DFT results

Calculations on substitutional As on the Si site (5-fold site) in CaZn$_{4}$Si$_{3}$ (space group P4/mmm, tetragonal) (dopant: As, 16.7%) with PBEsol yield a density of states within about 0.4 eV of the Fermi level of 0.227 states/eV per atom.

Calculations on a neutral Pd vacancy in BaPdGe2 (space group R-3m) (52-atom cell) with BEEF-vdW yield a density of states within about 0.4 eV of the Fermi level of 0.344 states/eV per atom.

Calculations on a neutral Sc-on-Bi antisite in Sc2Cu2Bi (space group P4/mbm) (30-atom cell) with r2SCAN yield a density of states within about 0.4 eV of the Fermi level of 0.594 states/eV per atom.

With r2SCAN+SOC, we obtain for C substituting for B (site 2 of 2) in TaNb2AlB8 (space group P6/mmm) (1 in 32) a density of states within about 0.4 eV of the Fermi level of 0.253 states/eV per atom.

Calculations on Mg$_{3}$Zr (space group P4/mmm, tetragonal) with PBEsol yield a density of states within about 0.4 eV of the Fermi level of 0.594 states/eV per atom.

With r2SCAN, we obtain for a neutral O self-interstitial in Sr$_{2}$MoAlO$_{6}$ (space group Fm-3m, cubic) (40-atom host supercell) a density of states within about 0.4 eV of the Fermi level of 0.191 states/eV per atom, a spin polarisation near the Fermi level of 75.23 %, a net spin moment of the cell of 2 μB and a largest spin moment on one atom of 0.526 μB.

Calculations on Sb substituting for Si in Co7Si (space group Fm-3m) (1 in 4) with PBEsol yield a density of states within about 0.4 eV of the Fermi level of 1.316 states/eV per atom, a spin polarisation near the Fermi level of -44.19 % and a largest spin moment on one atom of 1.594 μB.

With OFR2, we obtain for substitutional As on the P site in TaRhP (space group Pnma, orthorhombic) (1/8 substitution) a density of states within about 0.4 eV of the Fermi level of 0.538 states/eV per atom.

With BLYP, we obtain for a neutral H interstitial in Ta5TiC5Si (space group Cm) (36-atom cell) a density of states within about 0.4 eV of the Fermi level of 0.333 states/eV per atom.

With r2SCAN, we obtain for Mo$_{6}$MnFeAl$_{4}$C$_{4}$ (space group Cm, monoclinic) a density of states within about 0.4 eV of the Fermi level of 0.454 states/eV per atom, a spin polarisation near the Fermi level of -17.57 %, a largest spin moment on one atom of 2.244 μB and an energy of mixing from Mo3MnAl2C2 and Mo3FeAl2C2 in the P3m1 structure of -4.436 meV/atom.

Calculations on substitutional Mn on the Mo site (next to 2 Mo and 6 Ta) in TaMo$_{2}$ (space group P-3m1, trigonal) (1/24 substitution) with HSE06 yield a density of states within about 0.4 eV of the Fermi level of 0.447 states/eV per atom.

With TM, we obtain for Pa3As4 (space group I-43d) a density of states within about 0.4 eV of the Fermi level of 1.612 states/eV per atom.

With vdW-DF-C09, we obtain for substitutional Ni on the Pt site (next to 1 Al, 2 Ge, 4 Pt and 4 Sc) in Sc$_{2}$Pt$_{4}$AlGe (space group Amm2, orthorhombic) (1/12 substitution) a density of states within about 0.4 eV of the Fermi level of 0.339 states/eV per atom.

With PBEsol, we obtain for a neutral C vacancy defect (site 3 of 3) in TiTaNb$_{2}$C$_{3}$ (space group R3m, rhombohedral) (28-atom host supercell) a density of states within about 0.4 eV of the Fermi level of 0.410 states/eV per atom.

Calculations on Zr$_{2}$PbC (space group P6$_{3}$/mmc, hexagonal) with r2SCAN+SOC yield a density of states within about 0.4 eV of the Fermi level of 0.404 states/eV per atom.

Calculations on substitutional In on the Cu site in Cu$_{3}$Sn (space group P6$_{3}$/mmc, hexagonal) (1/18 substitution) with HSE06 yield a density of states within about 0.4 eV of the Fermi level of 0.194 states/eV per atom.

Calculations on a neutral La antisite on the Al site (site 2 of 5) in La$_{2}$AgAl$_{7}$ (space group P-4m2, tetragonal) (40-atom host supercell) with AM05 yield a density of states within about 0.4 eV of the Fermi level of 0.426 states/eV per atom.

With r2SCAN, we obtain for a neutral Ta vacancy defect (next to 1 Hf, 3 Ta and 12 V) in HfTa$_{3}$V$_{8}$ (space group P3m1, trigonal) (36-atom host supercell) a density of states within about 0.4 eV of the Fermi level of 1.163 states/eV per atom.

Calculations on substitutional Mn on the Mo site in TiNbMo (space group P3m1, trigonal) (1/9 substitution) with PBEsol yield a density of states within about 0.4 eV of the Fermi level of 1.129 states/eV per atom.

Calculations on Zn4CdS3Se2 (space group Immm) with PBEsol yield a density of states within about 0.4 eV of the Fermi level of 0.276 states/eV per atom.

With PBEsol, we obtain for substitutional Ge on the Sb site in Ti$_{4}$CSb$_{2}$P (space group P-3m1, trigonal) (1/8 substitution) a density of states within about 0.4 eV of the Fermi level of 0.607 states/eV per atom.

With PBEsol, we obtain for substitutional Hg on the Ga site (4-fold site) in ScIr$_{2}$Ga$_{7}$ (space group Fmmm, orthorhombic) (1/21 substitution) a density of states within about 0.4 eV of the Fermi level of 0.432 states/eV per atom.

With v2-sregTM, we obtain for Ca$_{5}$Ag$_{2}$Cd (space group Fmmm, orthorhombic) a density of states within about 0.4 eV of the Fermi level of 0.715 states/eV per atom.

With r2SCAN+SOC, we obtain for substitutional Ge on the Si site in La$_{2}$InSi$_{2}$ (space group P4/mbm, tetragonal) (1/12 substitution) a density of states within about 0.4 eV of the Fermi level of 0.438 states/eV per atom.

With HSE06, we obtain for substitutional Zr on the Y site in Y$_{3}$Pt$_{2}$Au$_{3}$ (space group P31m, trigonal) (1/9 substitution) a density of states within about 0.4 eV of the Fermi level of 0.471 states/eV per atom.

With LDA, we obtain for substitutional Ga on the Zn site in Sc$_{4}$AgZn$_{2}$In (space group R-3m, rhombohedral) (1/8 substitution) a density of states within about 0.4 eV of the Fermi level of 0.893 states/eV per atom.

Calculations on substitutional B on the C site (site 2 of 2) in Hf$_{4}$GaC$_{3}$ (space group P6$_{3}$/mmc, hexagonal) (1/18 substitution) with r2SCAN yield a density of states within about 0.4 eV of the Fermi level of 0.192 states/eV per atom.

With LDA, we obtain for Sb substituting for Sn (site 4 of 4) in Sn4S6SeTe (space group P3m1) (1 in 16) a density of states within about 0.4 eV of the Fermi level of 0.176 states/eV per atom.

With vdW-DF3-opt2, we obtain for a neutral Ti self-interstitial in Nb$_{3}$TiC$_{2}$Ge$_{2}$ (space group P3m1, trigonal) (32-atom host supercell) a density of states within about 0.4 eV of the Fermi level of 0.455 states/eV per atom.

Calculations on SrCaZn2Sn2 (space group P3m1) with rev-vdW-DF2 yield a density of states within about 0.4 eV of the Fermi level of 0.167 states/eV per atom.

With BEEF-vdW, we obtain for Sc$_{4}$Ga$_{3}$Ge (space group Pmm2, orthorhombic) a density of states within about 0.4 eV of the Fermi level of 0.742 states/eV per atom.

Calculations on a neutral Al vacancy in MgPt6Al (space group P4/mmm) (32-atom cell) with mBEEF yield a density of states within about 0.4 eV of the Fermi level of 0.696 states/eV per atom.